HSE06's gap, shifted by Allen-Heine-Cardona theory (PBEsol) and a learned potential's expansion (of a structure that only it relaxed) gives tetragonal KTlBr2 [P4/mmm] a calculated forbidden energy gap at a temperature of 300 K of 2.96 eV.